First-principles data

When an α-In2Se3-type monolayer of GaInS2Se with S-Ga-Se-In-S stacking from the bottom (polar form taken as the one with the 4-coordinated metal below, here a different polar stacking, AbBaC, on its own optimized lattice) is calculated with LDA (remark: not checked against measurements), the energy relative to the polar form is 0.49 meV per 5-atom cell. We ran r2SCAN on an α-In2Se3-type AlInSe3 monolayer ordered Se-Al-Se-In-Se upward (polar form taken as the one with the 4-coordinated metal below, here a different polar stacking, AbBaC, on its own optimized lattice) (remark: not checked against measurements) and found that its energy relative to the polar form is -3.73 meV per 5-atom cell. When monolayer Al2SeTe2 in the α-In2Se3 structure with atomic sequence Te–Al–Se–Al–Te from bottom to top (in a form that is polar, but stacked as AbBaC, on its own relaxed lattice) is calculated with r2SCAN (remark: not checked against measurements), the energy relative to the polar form is 14.20 meV per 5-atom cell.